Calculated properties

r2SCAN+rVV10 predicts that the 121Sb Mössbauer spectrum of monoclinic Ba3BiSb in #14 has a Sb isomer shift relative to InSb of 0.98 mm/s, a Mössbauer quadrupole coupling of antimony of -3.08 mm/s, a principal EFG component Vzz at the Sb site of 7.03 ×10²¹ V/m² and an EFG asymmetry (Sb) of 0.36.
r²SCAN predicts that the 121Sb Mössbauer spectrum of PdCuSb2 in P-3m1 has a Sb isomer shift relative to InSb of -1.30 mm/s, a Mössbauer quadrupole coupling of antimony of -2.45 mm/s, a principal EFG component Vzz at the Sb site of 5.60 ×10²¹ V/m² and an EFG asymmetry (Sb) of 0.00.
r2SCAN+rVV10 gives the 121Sb Mössbauer spectrum of rhombohedral KTl2SbI6 in #146 a Sb isomer shift relative to InSb of -8.58 mm/s, a Mössbauer quadrupole coupling of antimony of 0.15 mm/s, a principal EFG component Vzz at the Sb site of -0.34 ×10²¹ V/m² and an EFG asymmetry (Sb) of 0.00.
r2SCAN+rVV10 gives the 121Sb Mössbauer spectrum of BaPtSb in P63/mmc a Sb isomer shift relative to InSb of 1.49 mm/s, a Mössbauer quadrupole coupling of antimony of 6.94 mm/s, a principal EFG component Vzz at the Sb site of -15.8 ×10²¹ V/m² and an EFG asymmetry (Sb) of 0.00.
r2SCAN+rVV10 gives the 121Sb Mössbauer spectrum of TlCuSbSe3 in P21/m a Sb isomer shift relative to InSb of -5.75 mm/s, a Mössbauer quadrupole coupling of antimony of -0.33 mm/s, a principal EFG component Vzz at the Sb site of 0.76 ×10²¹ V/m² and an EFG asymmetry (Sb) of 0.53.
r²SCAN predicts that the 121Sb Mössbauer spectrum of tetragonal ZrPd7Sb2 in #139 has a Sb isomer shift relative to InSb of 1.28 mm/s, a Mössbauer quadrupole coupling of antimony of 2.33 mm/s, a principal EFG component Vzz at the Sb site of -5.31 ×10²¹ V/m² and an EFG asymmetry (Sb) of 0.00.
r²SCAN predicts that the 121Sb Mössbauer spectrum of trigonal Li3ErSb2 in #164 has a Sb isomer shift relative to InSb of 1.78 mm/s, a Mössbauer quadrupole coupling of antimony of -0.18 mm/s, a principal EFG component Vzz at the Sb site of 0.40 ×10²¹ V/m² and an EFG asymmetry (Sb) of 0.00.
r²SCAN predicts that the 121Sb Mössbauer spectrum of cubic Zr6BiSb in #200 has a Sb isomer shift relative to InSb of 2.55 mm/s and a Mössbauer quadrupole coupling of antimony of 0.00 mm/s.
r2SCAN+rVV10 predicts that the 121Sb Mössbauer spectrum of monoclinic NaZnSbSe3 in #11 has a Sb isomer shift relative to InSb of -6.79 mm/s, a Mössbauer quadrupole coupling of antimony of 7.61 mm/s, a principal EFG component Vzz at the Sb site of -17.4 ×10²¹ V/m² and an EFG asymmetry (Sb) of 0.14.
r²SCAN gives the 121Sb Mössbauer spectrum of Hf3Pt3Sb4 in I-43d a Sb isomer shift relative to InSb of 1.31 mm/s, a Mössbauer quadrupole coupling of antimony of 7.00 mm/s, a principal EFG component Vzz at the Sb site of -16.0 ×10²¹ V/m² and an EFG asymmetry (Sb) of 0.00.
r2SCAN+rVV10 gives the 121Sb Mössbauer spectrum of orthorhombic K2LiLuSb2 in #72 a Sb isomer shift relative to InSb of 1.34 mm/s, a Mössbauer quadrupole coupling of antimony of -4.48 mm/s, a principal EFG component Vzz at the Sb site of 10.2 ×10²¹ V/m² and an EFG asymmetry (Sb) of 0.11.
r2SCAN+rVV10 predicts that the 121Sb Mössbauer spectrum of cubic Fr2KSbI6 in #225 has a Sb isomer shift relative to InSb of -8.75 mm/s and a Mössbauer quadrupole coupling of antimony of 0.00 mm/s.
r2SCAN+rVV10 predicts that the 121Sb Mössbauer spectrum of DySb in Pm-3m has a Sb isomer shift relative to InSb of 0.46 mm/s and a Mössbauer quadrupole coupling of antimony of 0.00 mm/s.
r2SCAN+rVV10 gives the 121Sb Mössbauer spectrum of Sr2GaBiSb in Pmmn a Sb isomer shift relative to InSb of 1.05 mm/s, a Mössbauer quadrupole coupling of antimony of -9.09 mm/s, a principal EFG component Vzz at the Sb site of 20.7 ×10²¹ V/m² and an EFG asymmetry (Sb) of 0.39.
r²SCAN predicts that the 121Sb Mössbauer spectrum of monoclinic Pd8Ge2Sb in #12 has a Sb isomer shift relative to InSb of 1.56 mm/s, a Mössbauer quadrupole coupling of antimony of 4.45 mm/s, a principal EFG component Vzz at the Sb site of -10.2 ×10²¹ V/m² and an EFG asymmetry (Sb) of 0.75.
r²SCAN predicts that the 121Sb Mössbauer spectrum of AuSb2O6 in P42/mnm has a Sb isomer shift relative to InSb of 7.32 mm/s, a Mössbauer quadrupole coupling of antimony of 1.93 mm/s, a principal EFG component Vzz at the Sb site of -4.41 ×10²¹ V/m² and an EFG asymmetry (Sb) of 0.57.
r²SCAN gives the 121Sb Mössbauer spectrum of cubic PtZnSb in #216 a Sb isomer shift relative to InSb of 0.16 mm/s and a Mössbauer quadrupole coupling of antimony of 0.00 mm/s.
r2SCAN+rVV10 gives the 121Sb Mössbauer spectrum of Ba4SiSb4 in P42/nmc a Sb isomer shift relative to InSb of 0.73 mm/s, a Mössbauer quadrupole coupling of antimony of -15.53 mm/s, a principal EFG component Vzz at the Sb site of 35.4 ×10²¹ V/m² and an EFG asymmetry (Sb) of 0.27.
r2SCAN+rVV10 predicts that the 121Sb Mössbauer spectrum of tetragonal Ca2Ge2Sb in #127 has a Sb isomer shift relative to InSb of -2.49 mm/s, a Mössbauer quadrupole coupling of antimony of 15.69 mm/s, a principal EFG component Vzz at the Sb site of -35.8 ×10²¹ V/m² and an EFG asymmetry (Sb) of 0.00.
r²SCAN predicts that the 121Sb Mössbauer spectrum of arsenopyrite-type RuSbS has a Sb isomer shift relative to InSb of -0.36 mm/s, a Mössbauer quadrupole coupling of antimony of -16.87 mm/s, a principal EFG component Vzz at the Sb site of 38.5 ×10²¹ V/m² and an EFG asymmetry (Sb) of 0.16.
r2SCAN+rVV10 predicts that the 121Sb Mössbauer spectrum of Ca2PdSb in P21/m has a Sb isomer shift relative to InSb of 1.50 mm/s, a Mössbauer quadrupole coupling of antimony of 2.34 mm/s, a principal EFG component Vzz at the Sb site of -5.34 ×10²¹ V/m² and an EFG asymmetry (Sb) of 0.42.
r²SCAN gives the 121Sb Mössbauer spectrum of rhombohedral CaCu4Sb2 in #166 a Sb isomer shift relative to InSb of 1.60 mm/s, a Mössbauer quadrupole coupling of antimony of -0.80 mm/s, a principal EFG component Vzz at the Sb site of 1.82 ×10²¹ V/m² and an EFG asymmetry (Sb) of 0.00.
r2SCAN+rVV10 gives the 121Sb Mössbauer spectrum of orthorhombic SrCaMgSbAs in #36 a Sb isomer shift relative to InSb of 1.51 mm/s, a Mössbauer quadrupole coupling of antimony of 4.93 mm/s, a principal EFG component Vzz at the Sb site of -11.2 ×10²¹ V/m² and an EFG asymmetry (Sb) of 0.92.
r²SCAN gives the 121Sb Mössbauer spectrum of pyrargyrite (Ag3SbS3) in R3c a Sb isomer shift relative to InSb of -3.89 mm/s, a Mössbauer quadrupole coupling of antimony of 10.27 mm/s, a principal EFG component Vzz at the Sb site of -23.4 ×10²¹ V/m² and an EFG asymmetry (Sb) of 0.00.
r²SCAN gives the 121Sb Mössbauer spectrum of cubic PrFe4Sb12 in #204 a Sb isomer shift relative to InSb of -0.61 mm/s, a Mössbauer quadrupole coupling of antimony of 7.70 mm/s, a principal EFG component Vzz at the Sb site of -17.6 ×10²¹ V/m² and an EFG asymmetry (Sb) of 0.45.
r²SCAN gives the 121Sb Mössbauer spectrum of triclinic MgCr2Sb2(PO4)4 in #2 a Sb isomer shift relative to InSb of -7.85 mm/s, a Mössbauer quadrupole coupling of antimony of 10.32 mm/s, a principal EFG component Vzz at the Sb site of -23.5 ×10²¹ V/m² and an EFG asymmetry (Sb) of 0.28.
r2SCAN+rVV10 predicts that the 121Sb Mössbauer spectrum of tetragonal RbMnSb in #129 has a Sb isomer shift relative to InSb of 1.36 mm/s, a Mössbauer quadrupole coupling of antimony of 0.18 mm/s, a principal EFG component Vzz at the Sb site of -0.41 ×10²¹ V/m² and an EFG asymmetry (Sb) of 0.00.
r²SCAN predicts that the 121Sb Mössbauer spectrum of orthorhombic NaWSbO6 in #74 has a Sb isomer shift relative to InSb of 8.74 mm/s, a Mössbauer quadrupole coupling of antimony of -1.14 mm/s, a principal EFG component Vzz at the Sb site of 2.60 ×10²¹ V/m² and an EFG asymmetry (Sb) of 0.26.
r2SCAN+rVV10 predicts that the 121Sb Mössbauer spectrum of tetragonal BaSnSb in #129 has a Sb isomer shift relative to InSb of 0.22 mm/s, a Mössbauer quadrupole coupling of antimony of -9.82 mm/s, a principal EFG component Vzz at the Sb site of 22.4 ×10²¹ V/m² and an EFG asymmetry (Sb) of 0.00.
r²SCAN gives the 121Sb Mössbauer spectrum of hexagonal Sc10Ge3Sb3 in #189 a Sb isomer shift relative to InSb of 1.72 mm/s, a Mössbauer quadrupole coupling of antimony of -4.60 mm/s, a principal EFG component Vzz at the Sb site of 10.5 ×10²¹ V/m² and an EFG asymmetry (Sb) of 0.09.
r2SCAN+rVV10 predicts that the 121Sb Mössbauer spectrum of Ag2SbSe3 in Cmc21 has a Sb isomer shift relative to InSb of -3.66 mm/s, a Mössbauer quadrupole coupling of antimony of 5.30 mm/s, a principal EFG component Vzz at the Sb site of -12.1 ×10²¹ V/m² and an EFG asymmetry (Sb) of 0.08.
r²SCAN predicts that the 121Sb Mössbauer spectrum of tetragonal Zr3Sb in #82 has a Sb isomer shift relative to InSb of 2.20 mm/s, a Mössbauer quadrupole coupling of antimony of -2.43 mm/s, a principal EFG component Vzz at the Sb site of 5.54 ×10²¹ V/m² and an EFG asymmetry (Sb) of 0.08.